Calculated properties

A B–N defect pair (B_Ga–N_i) in wurtzite GaN in P63mc, #186 (charge +3, Cs symmetry, local vibrational mode: the 7th highest of 13, mostly of atoms other than the defect's N and B, in a phonon gap) was studied in r²SCAN (remark: its lab check passed, but had no case like this), where its isotope shift of the harmonic wavenumber (¹⁵N in place of ¹⁴N at the defect's N) equals -1.6 cm-1 and its isotope shift of the harmonic wavenumber (¹⁵N in place of ¹⁴N at an N 1.46 Å from the defect's B) equals -9.4 cm-1.
An Ag–Li defect pair (Ag_Zn–Li_i) in wurtzite ZnO (charge 0, Cs symmetry, local vibrational mode: the 6th highest of 6, mostly of atoms other than the defect's Li, in a phonon gap) was studied in r²SCAN (remark: its lab check passed, but had no case like this), where its isotope shift of the harmonic wavenumber (⁶Li in place of ⁷Li at the defect's Li) equals 0.6 cm-1 and its isotope shift of the harmonic wavenumber (¹⁸O in place of ¹⁶O at an O 1.82 Å from the defect's Li) equals -9.2 cm-1.
Within r²SCAN, the O self-interstitial (O_i) in rock-salt MgO (charge 0, D3d symmetry, local vibrational mode: the only one, mainly a stretch of O-O) (remark: its lab check passed, but had no case like this) is found to have an isotope shift of the harmonic wavenumber (¹⁸O in place of ¹⁶O at the defect's O) of -30.7 cm-1 and an isotope shift of the harmonic wavenumber (¹⁸O in place of ¹⁶O at an O 1.42 Å from the defect's O) of -30.7 cm-1.
A Ge–N defect pair (GeZr–NO) in baddeleyite (ZrO2) (charge +1, at a 3-fold site of O, C1 symmetry, local vibrational mode: the only one, mainly a stretch of O-N) was studied in r²SCAN (remark: its lab check passed, but had no case like this), where its isotope shift of the harmonic wavenumber (¹⁵N in place of ¹⁴N at the defect's N) equals -14.8 cm-1 and its isotope shift of the harmonic wavenumber (¹⁸O in place of ¹⁶O at an O 1.49 Å from the defect's N) equals -20.2 cm-1.
Within r²SCAN, a N–Zr defect pair (NO–ZrLa) in hexagonal La2O3 in P-3m1, #164 (charge +3, at a 4-fold site of O, C1 symmetry, local vibrational mode: the only one found about its light atoms, mainly a stretch of O-N) (remark: its lab check passed, but had no case like this) is found to have an isotope shift of the harmonic wavenumber (¹⁵N in place of ¹⁴N at the defect's N) of -19.5 cm-1 and an isotope shift of the harmonic wavenumber (¹⁸O in place of ¹⁶O at an O 1.37 Å from the defect's N) of -27.5 cm-1.
A P–vacancy defect pair (PGe–VGe) in alpha-quartz GeO2 in P3121, #152 (charge -1, C1 symmetry, local vibrational mode: the highest of 6 found about its light atoms, mainly a stretch of O-P) was studied in r²SCAN (remark: its lab check passed, but had no case like this; further local modes may be missing), where its isotope shift of the harmonic wavenumber (¹⁸O in place of ¹⁶O at an O 1.46 Å from the defect's P) equals -40.5 cm-1.
Within r²SCAN, a B–O defect pair (BAl–ON) in wurtzite AlN in P63mc, #186 (charge -1, C1 but nearly Cs symmetry, local vibrational mode: the only one, in a phonon gap) (remark: its lab check passed, but had no case like this) is found to have an isotope shift of the harmonic wavenumber (¹⁰B in place of ¹¹B at the defect's B) of 4.0 cm-1.
Within r²SCAN, a Cl–H defect pair (Cl_S–H_i) in 2H-WS2 in P63/mmc, #194 (2H polytype, at the measured lattice, charge 0, Cs symmetry, local vibrational mode: the 6th highest of 6, mostly of atoms other than the defect's H, in a phonon gap) (remark: its lab check passed, but had no case like this) is found to have an isotope shift of the harmonic wavenumber (³⁷Cl in place of ³⁵Cl at a Cl 1.85 Å from the defect's H) of -5.0 cm-1.
Within r²SCAN, an O–Si defect pair (OP–SiIn) in zinc-blende InP (charge +2, Cs symmetry, local vibrational mode: the highest of 7 found about its light atoms, mainly a stretch of Si-O) (remark: the defect has a further local mode, which wasn't calculated) is found to have an isotope shift of the harmonic wavenumber (¹⁸O in place of ¹⁶O at the defect's O) of -30.6 cm-1 and an isotope shift of the harmonic wavenumber (³⁰Si in place of ²⁸Si at the defect's Si) of -10.8 cm-1.
A Si–Si defect pair (SiAl–SiAl) in zinc-blende AlAs (charge 0, Cs symmetry, local vibrational mode: the 6th highest of 6 found about its light atoms, in a phonon gap) was studied in r²SCAN (remark: its lab check passed, but had no case like this; the defect has a further local mode, which wasn't calculated), where its isotope shift of the harmonic wavenumber (³⁰Si in place of ²⁸Si at both of the defect's Si) equals -4.2 cm-1.